Simulation summary

When cobalt impurity atoms dissolved in hexagonal MoP (space group P6̄m2) (chemical potentials bounded by the elemental phases or spontaneous vacancy formation, competing compounds not considered) is calculated with PBEsol on r2SCAN geometries (remark: the same calculation in r2SCAN missed its lab check), the equilibrium activation energy of diffusion by Mo vacancies, from its most stable site (Mo-rich) is 6.21 eV and the equilibrium activation energy of diffusion by Mo vacancies, from its most stable site (P-rich) is 4.69 eV. When aluminum impurity atoms dissolved in hexagonal MoC (space group P6̄m2) (chemical potentials bounded by the elemental phases or spontaneous vacancy formation, competing compounds not considered) is calculated with RPBE on r2SCAN geometries (remark: the same calculation in r2SCAN missed its lab check), the equilibrium activation energy of diffusion by Mo vacancies, from its most stable site (Mo-rich) is 7.69 eV and the equilibrium activation energy of diffusion by Mo vacancies, from its most stable site (C-rich) is 7.32 eV. We ran r2SCAN meta-GGA on ruthenium impurity atoms dissolved in orthorhombic MoN (space group Pnma) (chemical potentials bounded by the elemental phases or spontaneous vacancy formation, competing compounds not considered) (remark: this method missed its lab check; the perfect host can distort, which makes this less sure; this route is in doubt) and found that its equilibrium activation energy of diffusion by Mo vacancies, from its most stable site (Mo-rich) is 3.43 eV and its equilibrium activation energy of diffusion by Mo vacancies, from its most stable site (N-rich) is 2.40 eV. We ran PBEsol on r2SCAN geometries on titanium impurity atoms dissolved in tetragonal Mo₂N (space group I4₁/amd) (chemical potentials bounded by the elemental phases or spontaneous vacancy formation, competing compounds not considered) (remark: the same calculation in r2SCAN missed its lab check; the host's order may not be its lowest; the perfect host can distort, which makes this less sure; may not be converged with the cell's size; this route is in doubt) and found that its equilibrium activation energy of diffusion by Mo vacancies, from its most stable site (Mo-rich) is 3.30 eV and its equilibrium activation energy of diffusion by Mo vacancies, from its most stable site (N-rich) is 3.01 eV. When tantalum impurity atoms dissolved in tetragonal MoSi₂ (space group I4/mmm) (chemical potentials bounded by the elemental phases or spontaneous vacancy formation, competing compounds not considered) is calculated with optB86b-vdW on r2SCAN geometries (remark: the same calculation in r2SCAN missed its lab check; may not be converged with the cell's size; this route is in doubt), the equilibrium activation energy of diffusion by Mo vacancies, from its most stable site (Mo-rich) is 9.59 eV and the equilibrium activation energy of diffusion by Mo vacancies, from its most stable site (Si-rich) is 8.21 eV.